Calculated properties

| crystal | space group | method | result |
|---|---|---|---|
| As4 La3 Ni4 | Immm, orthorhombic | r²SCAN | nearest neighbours (Ni–As) 2.30 Å; nearest neighbours (La–Ni) 3.10 Å |
| Ga1 La4 Ru1 | C2/c, monoclinic | r²SCAN | nearest neighbours (La–Ru) 2.78 Å; nearest neighbours (La–Ga) 3.17 Å |
| zincblende zinc polonide | - | r²SCAN+rVV10 | nearest neighbours (Zn–Po) 2.72 Å |
| Fr6 O1 Po2 | P-3m1, trigonal | r²SCAN+rVV10 | nearest neighbours (Fr–O) 2.92 Å; nearest neighbours (Fr–Po) 4.01 Å |
| Ag1 Ca1 Cu2 F8 | I-4, tetragonal | r²SCAN | nearest neighbours (Cu–F) 1.87 Å; nearest neighbours (Ag–F) 2.20 Å; nearest neighbours (Ca–F) 2.21 Å |
| Au10 In6 Zn1 | C2/m, monoclinic | r²SCAN | nearest neighbours (Au–Zn) 2.57 Å; nearest neighbours (Au–In) 2.72 Å; nearest neighbours (Au–Au) 2.78 Å |
| Mo1 Nb14 Ta1 | P4/mmm, tetragonal | r²SCAN | nearest neighbours (Nb–Mo) 2.82 Å; nearest neighbours (Nb–Nb) 2.84 Å; nearest neighbours (Ta–Nb) 2.86 Å |
| Mn1 Ru5 Si2 Zr2 | P4/mbm, tetragonal | r²SCAN | nearest neighbours (Ru–Si) 2.33 Å; nearest neighbours (Mn–Ru) 2.66 Å; nearest neighbours (Zr–Si) 2.72 Å |